compound; symmetry; case; method; remark; result
Cd3HgZn2Se6; P1; -; vdW-DF-C09; -; orientationally averaged effective hole mass (harmonic average) 0.135 m₀
LiMgSb; P6₃mc, no. 186; -; DFT-HSE06; -; calculated smallest valence-to-conduction band gap at the same k-point 2.008 eV
ordered Hf₀.₅Zr₀.₂₅Ti₀.₂₅N; Pmm2, no. 25; -; LAK; -; electronic DOS in a window of about ±0.2 eV centered on the Fermi energy 0.336 states/eV per atom
ZrAuCu; I4mm; -; DFT-HSE06; doubtful: it includes the strain energy of another functional's geometry; formation energy per atom -0.37 eV per atom
Al6P5Sb; P3m1; -; DFT-HSE06; -; calculated smallest valence-to-conduction band gap at the same k-point 1.079 eV
Cs₂RbSbF₆; R3, no. 146; -; DFT-r2SCAN; -; "volumetric mass density 4.394 g/cc; mean distance to the closest neighbouring atom 2.376 Å; cell length a 6.964 Å; mean Rb–neighbor distance (6 nearest neighbors) 2.787 Å; mean Cs–neighbor distance (6 nearest neighbors) 3.039 Å"
PbCl4; I-42m; at 4.5 GPa; HLE16; -; calculated band-gap energy 1.82 eV
ordered Ba₀.₅Sr₀.₅MoO₄; I-4m2, no. 119; -; LDA+U; -; "relative permittivity εr (electronic contribution, averaged over directions) 3.308; n∞ (orientational average) 1.819; birefringence (ne − no) 0.119"
KCu3SSe; P3m1; -; MS0; -; calculated band-gap energy 1.32 eV
BaSc₂HfO₆; R3, no. 146; -; DFT-r2SCAN; -; volume 13.4 Å^3/atom
Ru₅Cu₃; Amm2, no. 38; -; DFT (LDA); -; calculated band-gap energy 0.00 eV
Pb₃HgTe₄; R3m, no. 160; -; DFT-PBEsol; -; calculated band-gap energy 0.38 eV
YTeF; P63mc; -; DFT-PBEsol; -; "orientationally averaged effective hole mass (harmonic average) 0.593 m₀; polycrystalline shear modulus in the Voigt-Reuss-Hill approximation 20.91 GPa; E_VRH 56.40 GPa; c11 97.08 GPa; c12 45.88 GPa"
AuGaSn; F-43m, no. 216; -; DFT-PBEsol; -; "lowest zone-center optical phonon frequency (negative if imaginary) 117.9 cm^-1; electron-phonon coupling constant λ 0.612; electron mean free path (EMFP) at room temperature 8.303 nm"
ordered TlCl₀.₄Br₀.₆; C2/m, no. 12; -; r2SCAN+rVV10; -; formation energy per atom -1.12 eV per atom
SrB₂HfO₆; R-3c, no. 167; -; HSE06+BSE; -; "exciton binding energy (lowest direct state) 1.118 eV; lowest dipole-allowed exciton energy 6.168 eV; refractive index at 589 nm including excitonic effects 1.817"
ordered SiSe₀.₅S₁.₅; P2₁, no. 4; -; DFT (LDA); -; "orientationally averaged effective hole mass (harmonic average) 1.720 m₀; highest Gamma-point phonon wavenumber of the calculated cell 592.9 cm^-1; mixing enthalpy with respect to P21/c SiS₂ and P21/c SiSe₂ 8.226 meV per atom"
CuAg₂C₃N₃S₃; Cm, no. 8; +1.2% (001) biaxial strain; DFT-HSE06; -; volume 22.0 Å^3/atom
La₃PSe₂; C2/m, no. 12; -; r2SCAN+D4; -; volume 28.0 Å^3/atom
NaAgS; P6₃/mmc, no. 194; -; DFT-r2SCAN; -; conduction-band effective mass 0.09 m₀
LiScPtSi; F-43m; -1% biaxial strain in the (001) plane; SevenNet-l3i5 (machine-learned potential); -; volume 15.1 Å^3/atom
Be₃CdSe₂Te₂; R3m, no. 160; -; PET-MAD-S 1.6 (machine-learned potential); -; formation energy per atom -0.62 eV per atom
PbSnAs₂; I-42d, no. 122; same cell size and shape as CdSnAs₂; HISS; -; electronic DOS in a window of about ±0.2 eV centered on the Fermi energy 0.183 states/eV per atom
ordered Sn₀.₅Ge₀.₂₅Si₀.₂₅O₂; C2/m, no. 12; -; BEEF-vdW; -; volume 10.7 Å^3/atom
WAlO₄; C2/m, no. 12; +1.5% [100]/[010] shear strain; vdW-DF3-opt2; -; calculated band-gap energy 1.13 eV
ordered RbAl₀.₂₅Ga₀.₇₅Si₀.₅Ge₀.₅; Imm2, no. 44; +2.4% axial strain along [001] at fixed cross-section; PET-MAD-S 1.6+D3(BJ) (machine-learned potential); -; "strain-induced change in total energy 5.273 meV per atom; uniaxial normal stress (compression negative) 2.340 GPa"
Al₃BN₃Sb; P3m1, no. 156; -; r2SCAN+SOC; -; volume 13.0 Å^3/atom
Sc₃C₂; P-3m1, no. 164; at 15 GPa; r2SCAN+rVV10; -; volume 13.2 Å^3/atom
Pt₅InP; P4/mmm, no. 123; -; N12-SX; -; electronic DOS in a window of about ±0.2 eV centered on the Fermi energy 0.134 states/eV per atom
Cs₂WBr₆ (cesium hexabromotungstate(IV)); Fm-3m, no. 225; -; DFT (LDA); doubtful: a missing or small moment may come from starting with too little spin, or none; electronic DOS in a window of about ±0.2 eV centered on the Fermi energy 1.302 states/eV per atom
TiPt₂Se₄Te₂; P-3m1, no. 164; +1% [11-20] uniaxial strain; rVV10; -; calculated band-gap energy 0.00 eV
AgTi₅; P-6m2, no. 187; -; rVV10; -; electronic DOS in a window of about ±0.2 eV centered on the Fermi energy 1.113 states/eV per atom